compound	symmetry	theory	volume per atom [Å³/atom]
GaBa4LiSb4	P2_1, monoclinic	r²SCAN+rVV10	37.1
ScLaSr2O5	P-42_1m, tetragonal	DFT-r2SCAN	15.4
BePN2	C2/m, monoclinic	DFT-r2SCAN	9.5
NbLi2O3	R-3c, rhombohedral	DFT-r2SCAN	9.2
AlIn2ScFe2CoO10	R3m, rhombohedral	r²SCAN+U	11.4
Ga3SbSeS2	Cm, monoclinic	r²SCAN+rVV10	23.9
Sc2NiCu	Pm-3m	DFT-r2SCAN	16.2
FePd2ZnP	P4/nmm	DFT-r2SCAN	14.0
HfGdLiO4	P4/nmm, tetragonal	DFT-r2SCAN	13.4
MgAl3GeN5	P21	DFT-r2SCAN	10.9
Bi2CrS4	C2/m	r²SCAN+rVV10	24.6
TlYbZnCl7	P-1	DFT-r2SCAN	29.6